Within r2SCAN, ScCoPdIn intermetallic (space group F-43m) is found to have a volume of 17 Å³/atom.
CaYAuTe2Se (space group Cmcm) was studied in r²SCAN+rVV10, where its volume equals 27 Å³/atom.
Within r²SCAN+rVV10, the potassium protactinium neptunium selenide K2PaNp2Se6 (space group C2/m) is found to have a volume of 33 Å³/atom.
Within r²SCAN+rVV10, Sr6As2PTe (space group P21/c) is found to have a volume of 36 Å³/atom.
the rubidium thallium indium iodide RbTlIn2I6 (space group R3) was studied in r²SCAN+rVV10, where its volume equals 43 Å³/atom.
Within r2SCAN, CaPtP (space group P-6m2) is found to have a volume of 20 Å³/atom.
Within r2SCAN, the iron gallium nitride Fe3GaN (space group R-3m) is found to have a volume of 11 Å³/atom.
ScH2Cl (space group R-3m) was studied in r²SCAN+rVV10, where its volume equals 12 Å³/atom.
VNiPt3 intermetallic (space group C2/c) was studied in r2SCAN, where its volume equals 14 Å³/atom.
the strontium yttrium aluminum sulfide Sr2YAlS5 (space group Cmc21) was studied in r2SCAN, where its volume equals 24 Å³/atom.
Within r2SCAN, the palladium titanium sulfide PdTiS2 (space group R-3m) is found to have a volume of 18 Å³/atom.
Within r²SCAN+U, KVMo2O8 (space group C2/c) is found to have a volume of 17 Å³/atom.